We ran TM on Pd<sub>i</sub><sup>0</sup> in PdAu<sub>6</sub> (P4/mmm, No. 123) (Au-rich limit, 28-atom supercell) (remark: doubtful: it includes the strain energy of another functional's geometry) and found that its defect formation energy is -1.66 eV.

When a neutral Sn vacancy in V2FeNiSn2 (I-42d) (24-atom cell, from the pure elements) is calculated with PET-OMat-S (machine-learned potential), the defect formation energy is 3.79 eV.

We ran HSE06 on a neutral As-on-P antisite in In4PAs3 (Pmn21) (32-atom cell, from the pure elements) (remark: doubtful: it includes the strain energy of another functional's geometry) and found that its defect formation energy is -0.11 eV.

We ran PBEsol on a neutral C vacancy in Ti3HfCN3 (Amm2) (32-atom cell, from the pure elements) and found that its defect formation energy is 1.36 eV.